Relaxed structures from a DFT study of interstitial O near the interface of SiO2 on 4H-SiC(1-100)

They can include metastable forms and reference structures, such as a clean host or a free molecule. Learned potentials proposed many of the starting structures, and made any amorphous part.

A periodic cell (C80H4O70Si112, charge -2), relaxed in r2SCAN:
266
Lattice="12.3112 0 0 0 10.0772 0 -0.1149 0.7693 25.09" pbc="T T T"
Si 7.549 5.142 0.182
Si 4.478 5.281 0.195
C 1.418 7.165 0.221
C 4.518 7.183 0.192
H 2.981 10.007 0.177
Si 10.685 5.131 0.304
Si 1.417 5.278 0.3
C 10.674 7.013 0.311
C 7.577 6.992 0.359
Si 12.233 2.638 1.147
Si 2.97 2.775 1.118
C 9.099 4.524 1.12
C 6.01 4.56 1.084
Si 2.978 7.748 1.119
Si 9.12 7.737 1.066
Si 6.06 7.756 1.1
Si 6.034 2.685 1.151
Si 9.132 2.69 1.221
C 12.243 4.521 1.167
C 2.973 4.664 1.19
Si 12.193 7.731 1.15
C 2.978 9.618 1.205
C 6.104 9.645 1.177
C 12.167 9.617 1.188
C 9.126 9.652 1.194
Si 1.431 0.179 2.029
Si 4.531 0.191 2.023
C 1.469 2.073 2.028
C 4.487 2.089 2.018
Si 7.611 0.177 2.09
Si 10.657 0.167 2.09
C 7.577 2.076 2.074
C 10.69 2.065 2.076
Si 2.99 5.242 2.945
Si 6.059 5.212 2.883
Si 9.137 5.226 2.891
Si 12.23 5.19 2.931
C 2.995 7.129 2.926
C 6.076 7.108 2.899
C 9.177 7.113 2.936
C 12.236 7.09 2.934
Si 1.461 2.697 3.807
Si 4.517 2.701 3.798
Si 7.605 2.703 3.821
Si 10.693 2.697 3.825
C 1.459 4.585 3.844
C 4.531 4.59 3.816
C 7.602 4.59 3.803
C 10.68 4.582 3.814
Si 1.456 7.735 3.813
Si 4.545 7.741 3.794
Si 7.635 7.722 3.791
Si 10.693 7.718 3.818
C 1.447 9.625 3.822
C 4.541 9.631 3.815
C 7.62 9.614 3.854
C 10.69 9.611 3.858
Si 2.995 0.175 4.694
Si 6.078 0.177 4.703
Si 9.158 0.172 4.726
Si 12.23 0.175 4.716
C 2.991 2.071 4.706
C 6.064 2.073 4.694
C 9.154 2.071 4.72
C 12.234 2.073 4.714
Si 1.462 5.218 5.61
Si 4.544 5.219 5.583
Si 7.622 5.222 5.576
Si 10.697 5.219 5.584
C 1.469 7.113 5.611
C 4.55 7.116 5.589
C 7.631 7.112 5.592
C 10.712 7.109 5.613
Si 2.998 2.697 6.469
Si 6.083 2.697 6.454
Si 9.169 2.699 6.485
Si 12.235 2.7 6.479
C 3.01 4.588 6.501
C 6.082 4.586 6.467
C 9.167 4.588 6.483
C 12.228 4.588 6.5
Si 3.015 7.734 6.484
Si 6.097 7.737 6.468
Si 9.172 7.734 6.483
Si 12.241 7.734 6.499
C 3.004 9.624 6.484
C 6.091 9.625 6.485
C 9.175 9.624 6.507
C 12.242 9.623 6.501
C 4.547 2.071 7.331
C 1.455 2.073 7.366
C 7.625 2.073 7.355
C 10.712 2.081 7.4
Si 1.467 10.255 7.374
Si 4.55 10.252 7.351
Si 7.635 10.255 7.367
Si 10.715 10.259 7.394
Si 6.092 5.218 8.23
C 6.115 7.111 8.248
Si 3.021 5.216 8.281
Si 9.179 5.222 8.257
Si 12.231 5.22 8.278
C 3.03 7.111 8.278
C 9.184 7.116 8.271
C 12.246 7.113 8.293
Si 1.456 2.692 9.13
Si 4.562 2.698 9.08
Si 7.634 2.701 9.117
C 7.627 4.589 9.098
Si 4.594 7.726 9.144
Si 7.649 7.742 9.15
C 4.567 9.611 9.125
C 7.654 9.627 9.147
Si 10.723 2.707 9.185
C 1.459 4.583 9.156
C 4.579 4.588 9.171
C 10.7 4.599 9.213
Si 1.485 7.737 9.156
Si 10.706 7.742 9.183
C 1.474 9.624 9.16
C 10.733 9.632 9.182
C 3.022 2.043 9.921
C 6.082 2.064 9.959
C 9.168 2.072 10.021
Si 3.034 10.222 10.011
Si 6.103 10.257 9.994
Si 9.193 10.267 10.047
C -0.042 2.094 10.12
Si -0.044 10.266 10.092
Si 7.628 5.229 10.842
Si 1.462 5.231 10.921
C 1.5 7.122 10.937
C 4.647 7.108 10.937
C 7.663 7.128 10.938
Si 4.628 5.214 10.982
Si 10.702 5.252 11.017
C 10.697 7.146 10.996
Si 3.016 2.694 11.619
Si 6.05 2.672 11.709
C 3.013 4.585 11.749
Si 9.192 2.678 11.789
C 9.107 4.555 11.767
Si 3.092 7.695 11.78
Si -0.044 7.763 11.813
Si 6.161 7.796 11.839
C 3.061 9.565 11.795
C 6.123 9.669 11.762
C 9.21 9.689 11.84
Si -0.032 2.75 11.941
C 6.192 4.545 11.86
C 12.248 4.647 11.937
Si 9.162 7.812 11.873
C -0.023 9.624 11.894
C 4.501 2.086 12.584
C 7.587 2.109 12.625
C 1.601 2.043 12.672
C 10.714 2.083 12.722
Si 1.57 10.211 12.718
Si 4.579 10.272 12.653
Si 7.636 10.321 12.671
Si 10.757 10.286 12.799
O 8.693 4.932 13.14
O 3.258 6.929 13.239
O 12.231 7.108 13.316
Si 7.151 4.441 13.524
Si 2.978 5.334 13.457
O 6.381 7.495 13.468
O 8.97 7.556 13.502
Si 0.068 5.511 13.623
H 10.638 2.471 13.748
O 7.297 2.826 13.88
O 2.128 2.522 13.968
Si 3.777 2.776 14.128
H 4.621 9.818 14.057
O 1.551 5.241 14.197
O 1.794 9.707 14.244
O 7.606 9.717 14.185
O 4.011 4.406 14.308
Si 7.661 8.086 14.346
O 10.87 9.824 14.366
O 11.37 5.117 14.811
O 6.686 5.122 14.87
O 4.279 2.083 15.468
Si 1.855 9.004 15.711
O 2.872 7.735 15.822
O 7.698 7.816 15.931
Si 11.256 9.384 15.891
O 0.323 8.53 15.964
O 11.074 3.082 16.383
Si 11.364 4.677 16.374
Si 6.182 5.182 16.407
O 5.174 6.445 16.433
O 10.061 8.55 16.534
O 11.514 0.597 16.811
O 2.37 10.108 16.788
Si 4.257 2.849 16.901
Si 4.112 7.56 16.89
O 2.989 3.848 16.995
O 5.532 3.811 16.959
O 0.495 4.913 17.111
O 10.179 5.433 17.137
O 4.73 9.08 17.056
Si 8.602 8.364 17.218
O 7.506 5.255 17.274
Si 11.731 2.037 17.436
O 0.982 2.404 17.65
Si 1.591 3.904 17.787
O 8.019 9.741 17.846
Si 3.694 10.159 17.76
O 4.237 1.607 17.931
Si 8.855 5.557 18.072
O 3.513 7.135 18.32
O 8.731 7.173 18.339
O 11.069 2.24 18.88
O 8.956 4.442 19.241
O 3.356 9.604 19.228
O 1.939 4.295 19.308
Si 8.136 10.252 19.445
O 8.036 1.848 19.699
Si 3.663 8.047 19.687
O 9.706 9.803 19.657
O 12.114 8.32 20.022
O 6.949 9.47 20.186
O 5.107 7.887 20.277
Si 8.642 3.258 20.358
Si 11.369 2.208 20.483
O 2.389 7.597 20.57
Si 10.958 9.365 20.598
Si 1.298 4.397 20.795
O 11.732 0.699 20.913
O 0.263 3.171 20.942
O 0.53 5.821 20.882
Si 0.831 7.425 20.94
O 10.007 2.791 21.11
O 6.883 6.486 21.208
Si 6.527 8.155 21.272
O 7.843 4.076 21.521
O 2.477 4.181 21.919
O 10.376 8.652 21.852
O 7.947 8.538 22.096
Si 7.78 5.585 22.198
O 9.194 6.345 22.522
O 0.668 7.897 22.47
O 5.518 8.288 22.628
Si 9.274 7.985 22.869
O 2.904 8.983 23.157
Si 2.72 4.514 23.483
Si 1.357 8.774 23.613
Si 4.457 8.898 23.616
O 7.204 5.395 23.74
O 0.7 10.284 23.677
O 4.057 5.42 23.779
O 4.889 10.492 23.762
O 10.412 0.847 23.878
O 7.568 0.933 23.865
O 1.413 5.399 23.894
H 10.677 5.397 24.023
O 10.61 8.104 24.009
O 8.294 8.471 24.441
Si 11.904 1.003 24.55
Si 6.099 1.108 24.562
Si 8.995 1.188 24.606
O 2.812 3.258 24.561
O 12.152 2.625 24.767
O 5.876 2.718 24.77
O 9.036 2.814 24.819

A periodic cell (C80H4O70Si112), relaxed in r2SCAN:
266
Lattice="12.3112 0 0 0 10.0772 0 -0.1149 0.7693 25.09" pbc="T T T"
Si 7.606 5.144 0.242
Si 4.51 5.276 0.192
C 1.448 7.174 0.223
C 4.59 7.188 0.152
H 3.009 10.028 0.178
Si 1.45 5.285 0.305
C 10.733 7.008 0.345
C 7.622 7.052 0.303
Si 10.712 5.118 0.373
Si 2.997 2.78 1.123
C 6.044 4.565 1.08
Si 3.021 7.757 1.115
Si 9.174 7.775 1.12
Si 12.264 2.641 1.164
Si 6.055 2.687 1.163
Si 9.161 2.684 1.24
C 9.128 4.527 1.168
C 12.277 4.527 1.179
C 3.005 4.674 1.188
Si 12.253 7.747 1.198
Si 6.083 7.768 1.156
C 3.011 9.625 1.201
C 12.198 9.626 1.195
C 6.128 9.651 1.182
C 9.157 9.662 1.173
Si 1.466 0.187 2.043
Si 4.553 0.201 2.039
C 1.499 2.08 2.033
C 4.511 2.097 2.024
Si 7.633 0.186 2.098
Si 10.69 0.181 2.099
C 7.603 2.08 2.075
C 10.717 2.074 2.086
Si 6.075 5.211 2.903
Si 9.155 5.213 2.93
C 3.021 7.136 2.918
C 6.089 7.11 2.919
C 9.176 7.112 2.902
Si 3.014 5.247 2.953
Si 12.258 5.196 2.955
C 12.261 7.097 2.954
Si 1.484 2.702 3.821
Si 4.535 2.705 3.813
Si 7.624 2.704 3.837
Si 10.714 2.701 3.844
C 1.484 4.591 3.849
C 4.55 4.594 3.821
C 7.617 4.594 3.816
C 10.702 4.59 3.827
Si 1.485 7.744 3.831
Si 4.555 7.75 3.816
Si 7.639 7.734 3.813
Si 10.712 7.729 3.827
C 1.469 9.632 3.827
C 4.559 9.638 3.821
C 7.64 9.621 3.854
C 10.704 9.617 3.856
Si 3.014 0.183 4.711
Si 6.094 0.183 4.717
Si 9.175 0.179 4.741
Si 12.249 0.181 4.727
C 3.01 2.077 4.713
C 6.083 2.078 4.699
C 9.172 2.077 4.726
C 12.253 2.079 4.719
Si 1.479 5.223 5.624
Si 4.558 5.224 5.598
Si 7.633 5.224 5.597
Si 10.711 5.223 5.604
C 1.486 7.118 5.616
C 4.562 7.12 5.597
C 7.647 7.116 5.593
C 10.715 7.114 5.606
Si 3.013 2.703 6.483
Si 6.097 2.702 6.468
Si 9.182 2.703 6.5
Si 12.249 2.705 6.492
C 3.024 4.593 6.507
C 6.093 4.59 6.475
C 9.179 4.593 6.492
C 12.242 4.595 6.506
Si 3.028 7.74 6.5
Si 6.109 7.743 6.481
Si 9.183 7.742 6.498
Si 12.251 7.74 6.504
C 3.017 9.629 6.491
C 6.105 9.63 6.49
C 9.187 9.63 6.512
C 12.252 9.628 6.504
C 4.561 2.076 7.336
C 1.467 2.078 7.37
C 7.638 2.078 7.362
C 10.724 2.086 7.406
Si 1.477 10.261 7.385
Si 4.562 10.257 7.364
Si 7.646 10.261 7.381
Si 10.725 10.265 7.405
Si 6.1 5.223 8.243
Si 3.03 5.221 8.293
Si 9.187 5.227 8.272
Si 12.239 5.225 8.289
C 3.038 7.116 8.285
C 6.124 7.115 8.253
C 9.19 7.12 8.277
C 12.249 7.118 8.293
Si 1.463 2.697 9.138
Si 4.571 2.703 9.089
Si 7.642 2.705 9.13
C 7.634 4.593 9.106
C 4.574 9.614 9.132
Si 10.73 2.713 9.196
C 1.466 4.587 9.16
C 4.587 4.592 9.177
C 10.707 4.604 9.219
Si 1.49 7.743 9.163
Si 4.602 7.731 9.153
Si 7.655 7.747 9.163
Si 10.71 7.748 9.194
C 1.477 9.629 9.166
C 7.659 9.631 9.156
C 10.735 9.637 9.187
C 3.029 2.046 9.921
C 6.089 2.068 9.966
C 9.175 2.076 10.03
Si 3.038 10.226 10.018
Si 6.108 10.261 10.006
C -0.037 2.099 10.123
Si -0.044 10.273 10.098
Si 9.197 10.271 10.06
Si 1.466 5.236 10.927
Si 7.632 5.234 10.852
C 1.5 7.127 10.94
C 4.65 7.112 10.941
Si 4.632 5.219 10.99
Si 10.704 5.258 11.026
C 7.665 7.132 10.95
C 10.696 7.151 11.006
Si 3.018 2.7 11.617
Si 6.053 2.675 11.718
Si 9.194 2.683 11.801
C 3.017 4.587 11.751
C 9.11 4.559 11.776
Si 3.093 7.697 11.783
Si -0.044 7.769 11.818
Si 6.159 7.799 11.848
C 3.056 9.568 11.803
C 6.123 9.672 11.774
Si -0.031 2.757 11.944
C 6.194 4.548 11.866
C 12.251 4.653 11.94
Si 9.161 7.815 11.891
C -0.035 9.63 11.897
C 9.206 9.693 11.854
C 4.501 2.087 12.585
C 7.588 2.113 12.638
C 1.599 2.052 12.663
C 10.717 2.09 12.73
Si 1.555 10.225 12.703
Si 4.575 10.275 12.659
Si 7.633 10.326 12.687
Si 10.748 10.294 12.81
O 8.694 4.94 13.149
O 3.266 6.924 13.237
O 12.24 7.117 13.323
Si 7.153 4.445 13.525
Si 2.979 5.331 13.458
O 6.372 7.497 13.481
O 8.962 7.562 13.526
Si 0.074 5.519 13.621
H 10.643 2.483 13.754
O 7.297 2.833 13.892
O 2.121 2.523 13.963
Si 3.768 2.773 14.12
H 4.609 9.822 14.065
O 1.553 5.242 14.204
O 1.722 9.735 14.239
O 7.596 9.72 14.205
O 4.008 4.402 14.319
Si 7.646 8.091 14.358
O 10.824 9.842 14.389
O 11.367 5.13 14.809
O 6.683 5.127 14.874
O 4.249 2.065 15.465
O 2.802 7.74 15.728
Si 1.772 9.002 15.677
Si 11.197 9.406 15.91
O 7.655 7.819 15.957
O 0.249 8.523 15.972
O 11.076 3.077 16.369
Si 11.351 4.676 16.358
Si 6.135 5.167 16.388
O 5.105 6.418 16.415
O 9.981 8.631 16.604
Si 4.024 7.539 16.787
O 2.297 10.085 16.779
O 11.5 0.597 16.856
Si 4.227 2.837 16.888
O 2.969 3.847 16.997
O 5.507 3.791 16.957
O 4.661 9.044 17.023
O 0.466 4.919 17.13
O 10.138 5.402 17.118
O 7.435 5.272 17.297
Si 8.536 8.329 17.261
Si 11.722 2.051 17.439
O 0.969 2.411 17.689
Si 3.638 10.152 17.705
Si 1.575 3.915 17.79
O 4.197 1.584 17.916
Si 8.817 5.514 18.044
O 7.86 9.623 18.019
O 3.326 7.115 18.193
O 8.716 7.126 18.369
O 11.044 2.287 18.884
O 8.904 4.366 19.201
O 3.329 9.584 19.193
O 1.938 4.317 19.311
Si 3.573 8.008 19.524
Si 8.188 10.19 19.538
O 9.786 9.822 19.576
O 8.006 1.763 19.825
O 5.126 7.783 19.909
O 12.217 8.349 19.979
Si 8.63 3.238 20.366
Si 11.372 2.256 20.474
Si 11.068 9.412 20.483
O 2.472 7.555 20.596
O 7.248 9.296 20.568
Si 1.313 4.415 20.797
O 11.774 0.738 20.882
O 0.547 5.848 20.895
Si 0.896 7.432 20.93
O 0.247 3.219 20.962
Si 6.235 8.079 21.048
O 9.995 2.794 21.128
O 7.016 6.684 21.338
O 7.848 4.155 21.497
O 10.359 8.678 21.695
O 2.494 4.197 21.917
Si 7.864 5.622 22.223
O 9.33 6.36 22.388
O 0.688 7.959 22.433
O 5.334 8.377 22.354
Si 9.781 7.833 22.875
O 2.908 9.011 23.171
Si 2.742 4.521 23.483
O 8.573 8.778 23.501
Si 1.367 8.796 23.625
Si 4.462 8.928 23.585
O 0.718 10.303 23.676
O 4.957 10.485 23.73
O 4.092 5.424 23.768
O 7.367 5.451 23.764
O 10.454 0.84 23.873
O 7.59 0.988 23.87
O 1.443 5.424 23.889
O 10.914 8.008 24.031
O 7.324 8.249 24.031
H 10.64 5.416 24.073
Si 11.938 1.026 24.564
Si 6.124 1.125 24.575
Si 9.034 1.207 24.59
O 2.832 3.269 24.561
O 12.174 2.644 24.774
O 5.882 2.731 24.774
O 9.088 2.83 24.823

A periodic cell (C80H4O70Si112, charge +1, net moment 1 μB), relaxed in r2SCAN:
266
Lattice="12.3112 0 0 0 10.0772 0 -0.1149 0.7693 25.09" pbc="T T T"
Si 7.712 5.036 0.108
Si 4.508 5.313 0.179
C 1.452 7.19 0.208
C 4.487 7.222 0.187
H 2.996 10.057 0.184
Si 1.475 5.3 0.3
C 10.81 6.983 0.318
Si 10.769 5.094 0.364
C 6.107 4.63 1.002
Si 6.084 2.711 1.126
Si 3.004 2.814 1.118
C 9.175 4.514 1.138
Si 2.972 7.79 1.136
Si 12.286 2.638 1.157
Si 9.185 2.668 1.231
C 0.001 4.524 1.177
C 3.024 4.699 1.185
Si 9.333 7.78 1.16
Si 12.296 7.767 1.195
Si 5.877 7.91 1.196
C 9.155 9.64 1.169
C 12.205 9.636 1.19
C 3.001 9.66 1.21
C 6.069 9.745 1.224
C 1.512 2.098 2.031
C 4.526 2.164 2.007
Si 1.466 0.212 2.054
Si 7.621 0.2 2.104
Si 10.704 0.184 2.104
Si 4.521 0.28 2.062
C 7.62 2.097 2.061
C 10.733 2.072 2.076
Si 6.102 5.244 2.862
Si 9.172 5.207 2.913
C 6.102 7.148 2.874
C 9.184 7.109 2.883
C 12.269 7.107 2.942
C 3.016 7.16 2.924
Si 12.276 5.203 2.953
Si 3.026 5.271 2.951
Si 1.494 2.72 3.821
Si 4.55 2.743 3.807
Si 7.634 2.719 3.829
Si 10.726 2.708 3.841
C 1.499 4.608 3.844
C 4.577 4.63 3.795
C 7.629 4.614 3.789
C 10.715 4.598 3.811
Si 10.732 7.74 3.832
Si 1.488 7.763 3.844
Si 4.549 7.781 3.819
Si 7.644 7.76 3.8
C 7.646 9.639 3.849
C 1.471 9.65 3.829
C 4.555 9.67 3.822
C 10.71 9.625 3.853
Si 3.015 0.206 4.721
Si 6.097 0.206 4.719
Si 9.182 0.194 4.742
Si 12.256 0.196 4.734
C 3.025 2.101 4.702
C 6.094 2.1 4.687
C 9.18 2.091 4.715
C 12.262 2.092 4.712
Si 1.49 5.237 5.623
Si 4.575 5.245 5.586
Si 7.644 5.239 5.585
Si 10.722 5.231 5.599
C 1.491 7.132 5.615
C 4.573 7.142 5.584
C 7.654 7.131 5.57
C 10.723 7.122 5.597
Si 3.025 2.719 6.48
Si 6.108 2.718 6.465
Si 9.191 2.715 6.497
Si 12.258 2.717 6.492
C 3.039 4.609 6.492
C 6.106 4.606 6.46
C 9.188 4.605 6.477
C 12.252 4.606 6.496
Si 3.035 7.756 6.5
Si 6.119 7.76 6.475
Si 9.189 7.754 6.491
Si 12.259 7.753 6.508
C 3.023 9.644 6.49
C 6.113 9.646 6.482
C 9.194 9.642 6.505
C 12.258 9.64 6.502
C 4.572 2.089 7.328
C 1.478 2.091 7.361
C 7.647 2.09 7.353
C 10.732 2.097 7.397
Si 1.485 10.273 7.389
Si 4.57 10.271 7.365
Si 7.654 10.274 7.38
Si 10.732 10.276 7.407
Si 6.111 5.234 8.237
C 6.134 7.126 8.239
Si 3.042 5.232 8.287
Si 9.196 5.236 8.266
Si 12.249 5.234 8.287
C 3.047 7.127 8.275
C 9.197 7.129 8.263
C 12.257 7.127 8.287
Si 1.473 2.706 9.136
Si 4.581 2.712 9.087
Si 7.651 2.714 9.129
C 1.478 4.596 9.149
C 7.644 4.602 9.095
Si 4.611 7.74 9.148
C 4.583 9.624 9.127
C 7.668 9.64 9.148
Si 10.738 2.72 9.194
C 4.598 4.602 9.166
C 10.716 4.612 9.209
Si 1.499 7.751 9.162
Si 7.664 7.756 9.156
Si 10.717 7.756 9.19
C 1.486 9.637 9.162
C 10.743 9.645 9.182
C 3.039 2.054 9.916
C 6.098 2.076 9.96
C 9.184 2.084 10.024
Si 3.047 10.234 10.018
Si 6.117 10.269 10.004
C -0.028 2.105 10.114
Si -0.035 10.278 10.098
Si 9.204 10.279 10.057
Si 7.641 5.239 10.847
Si 1.478 5.241 10.921
C 1.51 7.132 10.934
C 4.659 7.118 10.93
C 7.674 7.137 10.937
Si 4.643 5.224 10.986
Si 10.714 5.262 11.021
C 10.705 7.155 10.994
Si 3.027 2.703 11.618
Si 6.06 2.678 11.717
C 3.029 4.592 11.745
Si 9.203 2.686 11.8
C 9.119 4.562 11.77
Si 3.104 7.702 11.779
Si -0.037 7.77 11.815
Si 6.168 7.803 11.838
C 3.066 9.572 11.799
C 6.132 9.676 11.768
C 9.214 9.696 11.846
Si -0.022 2.758 11.939
C 6.203 4.552 11.858
C -0.048 4.654 11.925
Si 9.17 7.819 11.88
C -0.024 9.632 11.893
C 4.509 2.091 12.587
C 7.597 2.114 12.634
C 1.606 2.051 12.66
C 10.726 2.09 12.725
Si 1.566 10.222 12.707
Si 4.585 10.278 12.659
Si 7.641 10.325 12.686
Si 10.757 10.294 12.806
O 8.701 4.943 13.141
O 3.282 6.93 13.232
O 12.236 7.109 13.315
Si 7.16 4.447 13.52
Si 2.994 5.337 13.456
O 6.38 7.489 13.464
O 8.973 7.557 13.509
Si 0.085 5.511 13.608
H 10.654 2.484 13.749
O 7.303 2.835 13.886
O 2.123 2.53 13.957
Si 3.77 2.774 14.124
H 4.622 9.82 14.062
O 1.565 5.25 14.194
O 1.742 9.715 14.238
O 7.605 9.709 14.2
O 4.014 4.402 14.32
Si 7.655 8.078 14.344
O 10.83 9.824 14.377
O 11.384 5.079 14.783
O 6.683 5.126 14.866
O 4.227 2.057 15.472
Si 1.782 8.977 15.677
O 2.812 7.714 15.752
O 7.666 7.782 15.936
Si 11.207 9.381 15.896
O 0.256 8.493 15.956
Si 11.366 4.652 16.34
O 11.072 3.058 16.397
Si 6.142 5.144 16.383
O 5.115 6.396 16.431
O 9.982 8.626 16.597
O 11.531 0.574 16.829
Si 4.036 7.515 16.811
O 2.301 10.058 16.785
Si 4.232 2.82 16.9
O 5.524 3.76 16.945
O 2.993 3.851 17.043
O 0.479 4.904 17.112
O 10.153 5.409 17.067
O 4.668 9.021 17.051
Si 8.54 8.291 17.242
O 7.447 5.239 17.286
Si 11.745 2.017 17.435
O 0.988 2.396 17.671
Si 3.638 10.13 17.716
Si 1.576 3.904 17.792
O 4.201 1.561 17.924
Si 8.841 5.483 18.005
O 7.819 9.562 17.998
O 3.363 7.084 18.227
O 8.729 7.09 18.353
O 11.087 2.192 18.898
O 8.963 4.304 19.131
O 3.314 9.563 19.207
O 1.879 4.303 19.329
Si 8.138 10.14 19.506
Si 3.523 7.989 19.56
O 9.732 9.772 19.567
O 7.98 1.714 19.752
O 5.027 7.762 20.101
O 12.032 8.228 20.076
Si 8.639 3.167 20.271
Si 11.366 2.172 20.492
O 2.353 7.537 20.558
O 7.204 9.272 20.569
Si 10.937 9.349 20.552
Si 1.275 4.356 20.821
O 11.7 0.648 20.949
O 0.247 3.124 21.004
O 0.489 5.776 20.976
Si 0.805 7.366 20.961
O 9.971 2.727 21.094
Si 6.249 8.041 21.115
O 7.082 6.654 21.314
O 7.815 4.077 21.372
O 10.1 8.721 21.77
O 2.485 4.173 21.922
Si 7.947 5.525 22.093
O 9.476 6.173 22.194
O 0.646 7.945 22.459
O 5.519 8.306 22.547
Si 9.78 7.632 22.851
O 2.934 8.967 23.101
Si 2.751 4.537 23.471
O 8.381 8.015 23.629
Si 1.393 8.796 23.597
Si 4.47 8.918 23.603
O 7.486 5.311 23.654
O 0.752 10.307 23.675
O 4.947 10.485 23.741
O 4.091 5.465 23.755
O 10.464 0.813 23.883
O 7.61 0.863 23.888
O 1.454 5.442 23.886
H 10.677 5.434 24.047
O 10.873 8.007 24.013
Si 11.958 1.025 24.552
Si 6.129 1.119 24.573
Si 9.046 1.191 24.587
O 2.854 3.296 24.56
O 5.945 2.738 24.74
O 12.182 2.644 24.763
O 9.075 2.808 24.812
C 7.952 7.736 24.889
O 6.86 8.463 25.068
